Calculations on Mn_1 on Ru(0001) (without surface reaction) with RPBE (remark: the same calculation in r2SCAN+rVV10 missed its lab check) yield a binding energy against the free atom (positive if bound) of 3.05 eV.